First-principles data

- In2MnRuSc4 (P4/mmm): DFT (r2SCAN) shear modulus 36 GPa, Young's modulus 95 GPa
- AlHf2Mn3 (P63/mmc): DFT (r2SCAN) shear modulus 89 GPa, Young's modulus 204 GPa
- F5Mn2 (C2/m): r²SCAN+U shear modulus 24 GPa, Young's modulus 66 GPa
- Cu4O5Pt (Cccm): r²SCAN+U+rVV10 shear modulus 35 GPa, Young's modulus 99 GPa
- Lu2RuB6 (Pbam): DFT (r2SCAN) shear modulus 203 GPa, Young's modulus 466 GPa
- GePd5 (C2/m): DFT (r2SCAN) shear modulus 47 GPa, Young's modulus 129 GPa
- F4Mo (R-3): r²SCAN+U+rVV10 shear modulus 19 GPa, Young's modulus 46 GPa
- B5Ho8Ir24 (R-3m): DFT (r2SCAN) shear modulus 119.8 GPa, Young's modulus 308 GPa
- BaIn2Ge2As2 (R3m): r²SCAN+rVV10 shear modulus 30 GPa, Young's modulus 77 GPa
- BaTh3ON4 (R3m): DFT (r2SCAN) shear modulus 44 GPa, Young's modulus 121 GPa
- S3Tm2 (C2/m): DFT (r2SCAN) shear modulus 19 GPa, Young's modulus 48 GPa
- CoHf4Pd14Sc (P4/m): DFT (PBEsol) shear modulus 97 GPa, Young's modulus 250 GPa
- SrGe4 (R-3m): r²SCAN+rVV10 shear modulus 42 GPa, Young's modulus 103 GPa
- Br8Gd4H3Na (Pm): DFT (r2SCAN) shear modulus 15 GPa, Young's modulus 36 GPa
- BiCsSe2 (C2/c): r²SCAN+rVV10 shear modulus 5 GPa, Young's modulus 14 GPa
- Ag2K8S8W (C2): DFT (r2SCAN) shear modulus 6 GPa, Young's modulus 16 GPa
- Co2N (Cmmm): DFT (r2SCAN) shear modulus 108 GPa, Young's modulus 276 GPa
- MnO4Ta (I41md): r²SCAN+U shear modulus 88 GPa, Young's modulus 229 GPa
- Zn3MnO4 (P3m1): r²SCAN+U shear modulus 37 GPa, Young's modulus 101 GPa
- BeNi (P213): DFT (r2SCAN) shear modulus 64 GPa, Young's modulus 171 GPa; vs experimental value: BeNi (B2, Pm-3m): Young's modulus = 186 GPa
- AlNi2Ti3 (Fd-3m): DFT (r2SCAN) shear modulus 63.6 GPa, Young's modulus 168 GPa
- Ba3Bi6Hg2Mg4 (C2/m): DFT (r2SCAN) shear modulus 20 GPa, Young's modulus 50 GPa
- CoMn3O4 (Amm2): r²SCAN+U shear modulus 22 GPa, Young's modulus 61 GPa
- Fe3CuAl4 (I4/mmm): DFT (r2SCAN) shear modulus 73 GPa, Young's modulus 184 GPa
- MnRuSi (P-62m): DFT (r2SCAN) shear modulus 100 GPa, Young's modulus 254 GPa
- Cl4Fe2O (C2/m): r²SCAN+U+rVV10 shear modulus 11 GPa, Young's modulus 28 GPa
- Ba2CrO6Ru (P-6m2): DFT (r2SCAN) shear modulus 67 GPa, Young's modulus 169 GPa
- AlBe2N4P (Pnma): DFT (r2SCAN) shear modulus 151 GPa, Young's modulus 365 GPa
- Mg4NiO5 (I4/m): DFT (r2SCAN) shear modulus 129 GPa, Young's modulus 310 GPa
- GeSb2Zn (P21/m): r²SCAN+rVV10 shear modulus 30 GPa, Young's modulus 75 GPa
- BC2Ta3 (I41/amd): DFT (r2SCAN) shear modulus 205.7 GPa, Young's modulus 508 GPa
- Cr2N (P-31m): DFT (r2SCAN) shear modulus 134 GPa, Young's modulus 321 GPa; vs experimental value: Young's modulus = 313.8 GPa (hexagonal)